Simulation summary

According to PBEsol, a sheet of WCSe (+1.5% biaxial strain in its plane) has a work function of 4.16 eV.
According to PBE, an atomically thin sheet of NbWS4 (strained +3.6% along both in-plane axes) has a work function of 6.00 eV.
At the r²SCAN level, an atomically thin sheet of TiSTe (uniaxial strain εxx = +2%, x ∥ shortest lattice vector) (remark: doubtful) shows a work function of 5.03 eV.
According to PBE, a sheet of TiWS2Se2 (remark: doubtful) has a work function of 5.17 eV.
At the PBE level, an atomically thin sheet of C (remark: doubtful) shows a work function of 4.24 eV.
According to PBE, a sheet of VSnS2Se2 (on the lattice of TaSnS2Se2) has a work function of 5.85 eV.
According to PBE, an atomically thin sheet of Sr2CuO2I2 has a work function of 5.90 eV.
According to r²SCAN, an atomically thin sheet of MoReS4 has a work function of 4.61 eV.
At the PBE level, a sheet of Mg3CuCl8 (+1.6% biaxial strain in its plane) shows a work function of 6.91 eV.
At the PBE level, an atomically thin sheet of SnZrSe2Te2 shows a work function of 5.52 eV.
According to r²SCAN, a sheet of Zr2VWSe8 (remark: not the ground state) has a work function of 5.35 eV.
According to WC, an atomically thin sheet of CoNiO4 (uniaxial strain of +2% parallel to the shortest primitive vector, no Poisson relaxation) has a work function of 7.77 eV.